Task: estimate the r2SCAN+rVV10 result for YIr2(110) grown on GaP(110).
Answer: minimum interfacial distance 2.28 Å and potential step due to the interface dipole -0.33 eV

Task: estimate the r2SCAN+rVV10 with HSE06 band edges result for Rh(111) on Li3PO4(110) (lithiophosphate structure).
Answer: n-SBH 4.64 eV

Q: What does r2SCAN+rVV10 give for tetragonal YSi2(001) grown on CaTe(100)?
A: The minimum interfacial distance is 3.02 Å and the potential step due to the interface dipole is 0.58 eV.

Q: What does r2SCAN with HSE06 band edges give for the ZrNi2Si2–SiGe(110) interface (remark: this method failed its lab check)?
A: The n-SBH is 0.71 eV and the p-SBH is 0.32 eV.

Task: estimate the HSE06 + SOC result for the junction between InAs and Al0.1875In0.8125As on a (001) Al0.1875In0.8125As substrate.
Answer: conduction band offset (Al0.1875In0.8125As relative to InAs) 0.251 eV, valence band offset (InAs relative to Al0.1875In0.8125As) 0.153 eV, theoretical band gap Eg of InAs 0.313 eV and theoretical band gap Eg of Al0.1875In0.8125As 0.717 eV

Q: What does r²SCAN give for the Au3In–AlGaN2(10-10) interface?
A: The γ_int is 1.39 J m⁻².

Task: estimate the r2SCAN+rVV10 result for TaMoN(001) grown on ScNiSb(100) (remark: this method failed a lab check: work of separation).
Answer: work of separation (WoS) 1.78 J m⁻²

Q: What does r²SCAN give for a-ZrO2 covered by crystalline TiW (remark: a learned potential made the glass)?
A: The work function of the separated electrode is 4.542 eV and the ideal work of separation with unrelaxed surfaces is 4.137 J m⁻².

Task: estimate the r2SCAN+rVV10 with dielectric-dependent hybrid r2SCAN band edges result for F-43m AlAs(111)A on F-43m AlP(111)B, fit 3 (remark: not checked against measurements).
Answer: valence band offset (AlAs relative to AlP) 0.67 eV and conduction band offset (AlAs relative to AlP) 0.36 eV

Q: What does r2SCAN+rVV10 give for Pd(111) on Si2N2O(010) (sinoite structure)?
A: The equilibrium interfacial distance d0 is 1.76 Å.

Q: What does r²SCAN give for crystalline W3Tc on amorphous Al2O3 with 4.5 O/nm² between them (remark: a learned potential made the glass; this method failed its lab check)?
A: The effective metal work function is 4.609 eV.

Task: estimate the r2SCAN+rVV10 with HSE06 band edges result for TaO2(110) on top of Ag5SbS4(110) (remark: this method failed a lab check: a barrier's change between two metals on one substrate).
Answer: n-SBH 0.08 eV and p-SBH 1.40 eV